Calculations on S on the O site (4-fold site) in BaCa2MgSi2O8 (P-3) (with 12.5% sulfur) with DFT-HSE06 yield a cell parameter along the c axis of 6.982 Å, a mean dopant–nearest-neighbour distance of 2.104 Å and an atomic volume change ΔΩ/Ω0 of 11.93 %. Calculations on Mg substituting for Tl in Tl2MnSnTe4 (I-42m) (1 in 8) with DFT-r2SCAN (remark: not the ground state) yield a cell parameter along the c axis of 7.193 Å, an average distance from the dopant site to its 10 nearest neighbors of 3.509 Å and an atomic volume change ΔΩ/Ω0 of 0.047 %. With DFT-HSE06, we obtain for Rb2TeBr4I2 (I4/m) (remark: doubtful) a cell parameter along the c axis of 11.61 Å. Calculations on P on the Zn site in ilmenite ZnSnO3 (with 25% phosphorus) with DFT-r2SCAN (remark: doubtful) yield a cell parameter along the c axis of 16.48 Å and an atomic volume change ΔΩ/Ω0 of 19.45 %. Calculations on Se on the Cl site in LiBaInCl6 (P312) (with 16.7% selenium) with DFT-r2SCAN yield a cell parameter along the c axis of 5.769 Å, an average distance from the dopant site to its 2 nearest neighbors of 2.738 Å and an atomic volume change ΔΩ/Ω0 of -5.034 %. Calculations on S on the O site (next to 1 W) in Bi6WO12 (R-3) (1 out of 24) with DFT-r2SCAN yield a cell parameter along the c axis of 9.468 Å and an atomic volume change ΔΩ/Ω0 of 3.608 %. With r²SCAN+rVV10, we obtain for Li on the Pb site in PbO (I4/m) (1 out of 12) a cell parameter along the c axis of 3.422 Å, an average distance from the dopant site to its 3 nearest neighbors of 1.988 Å and an atomic volume change ΔΩ/Ω0 of -6.614 %. Calculations on S substituting for N in BZrN2Cl (I-4m2) (1 in 10) with DFT-r2SCAN yield a cell parameter along the c axis of 8.968 Å, a mean dopant–nearest-neighbour distance of 1.703 Å and an atomic volume change ΔΩ/Ω0 of 5.994 %. Calculations on Ga on the Pd site in TiPdSi2 (P4/mmm) (with 12.5% gallium) with DFT-PBEsol yield a cell parameter along the c axis of 3.546 Å, an average distance from the dopant site to its 12 nearest neighbors of 2.728 Å and an atomic volume change ΔΩ/Ω0 of 0.603 %. With DFT-HSE06, we obtain for Bi on the As site in CdAs2 (I4122) (with 25% bismuth) a cell parameter along the c axis of 4.830 Å, an average distance from the dopant site to its 4 nearest neighbors of 2.873 Å and an atomic volume change ΔΩ/Ω0 of 7.372 %. With DFT-HSE06, we obtain for Cl substituting for O in Na2LaO6I (R-3) (1 in 18) a cell parameter along the c axis of 14.75 Å and an atomic volume change ΔΩ/Ω0 of 5.000 %. Calculations on P substituting for C (site 2 of 2) in TiNbC (R3m) (1 in 8) with DFT-r2SCAN yield a cell parameter along the c axis of 15.27 Å, an average distance from the dopant site to its 6 nearest neighbors of 2.341 Å and an atomic volume change ΔΩ/Ω0 of 3.263 %.